Formula  Space group  Case  Functional  Remark  Work function φ [eV]
trigonal Y3AsS2(10-10) surface  #164  t_film = 6.8 Å  r2SCAN+rVV10  doubtful  3.6
TaNiAl2  -  (110) slab, about 8 Å thick, orientation given in the ordered crystal's axes, with gallium in place of the outermost aluminum  HSE  -  4.4
tetragonal Zr5Ru4Ni(110) surface  #123  t_film = 9.1 Å  HSE  -  4.2
Fe6Co  -  (11-20) slab, thickness ≈ 10 Å, indexed as {321} in the underlying cubic cell, Al substituted for the outermost Fe  HSE  -  4.4
monoclinic Ag2GaS3(010) surface  #9  t_film = 12.0 Å  HSE  -  6.5
RuB  -  (10-10) slab, ca. 12 Å thick  HSEsol  -  5.2
trigonal La6AuAg2(10-11) surface  #164  t_film = 8.5 Å  HSE  -  2.6
WMoIrAg  Pmma  (001) surface, 9.8 Å film  r2SCAN+SOC  -  4.2
rhombohedral BaIrRhCu(11-20) surface  #160  t_film = 4.3 Å  HSE  doubtful  3.8
Ni3AgSn2Bi  Cm  (010) surface, 4.2 Å film  r2SCAN+rVV10  -  4.5
ScAu8Ag2  -  (100) slab, ca. 14 Å thick, in the ordered crystal's own setting  vdW-DF3-opt2  -  4.7
tetragonal BaSr2In3(110) surface  #123  t_film = 8.6 Å  r²SCAN  -  3.1
Zr4NO  I41md  (110) surface, 10.7 Å film  r²SCAN  -  3.4
tetragonal Hf2TiNi(110) surface  #123  t_film = 4.4 Å  DFT-LDA  -  3.5
VB3  C2/m  (001) surface, 16.5 Å film  r2SCAN+rVV10  -  4.5
Mn2GeO4  -  (010) film, about 14 Å thick, with Co for the outermost Mn  GGA-PBEsol  -  5.3
TaSnPt2Se8  Pm  sheet, 2 layers  DFT-LDA  -  5.3
tetragonal Mn2GaGe(110) surface  #107  t_film = 5.7 Å  HSE03  -  4.1
Sc5Pd4Zn  P4/mmm  (110) surface, 4.6 Å film  HSE  -  3.4
TiVAl2  -  (100) film, about 8 Å thick ({110} on the underlying tetragonal axes), with Tl for the outermost Al  GGA-PBEsol  -  4.2
BaSrIn  -  (110) slab, around 14 angstroms thick, outermost barium swapped out for lanthanum  r²SCAN  -  3.0
tetragonal La2Pd2Ge(100) surface  #127  t_film = 11.3 Å  HSE  doubtful  2.6
hexagonal Hf3O(11-20) surface  #182  t_film = 13.8 Å  r²SCAN  -  3.4
rhombohedral Mg4AuZn3(10-10) surface  #166  t_film = 4.0 Å  GGA-PBEsol  -  3.6
trigonal YGa3Al2(10-10) surface  #164  t_film = 11.7 Å  MS0  -  4.2
tetragonal YbNi4As2(001) surface  #136  t_film = 7.4 Å  r2SCAN+rVV10  -  4.3
tetragonal MnAgAl2(110) surface  #123  t_film = 7.9 Å  MS-B86bl  -  4.5
CaCrO3  -  (001) film, about 8 Å thick, with Se for the outermost O  GGA-PBEsol  -  4.9
tetragonal PtIn5(110) surface  #140  t_film = 3.5 Å  HISS  -  4.0
CaY2Pd  P4/mmm  (110) surface, 7.5 Å film  TM  -  3.0
trigonal PoSbBr  #156  2D sheet, 4 monolayers  rVV10  doubtful  6.6
Sb4STe5  -  neutral missing antimony atom (v_Sb) (site 3 of 4) in a sheet, calculated in a cell of 20 atoms  GGA-PBEsol  doubtful  5.2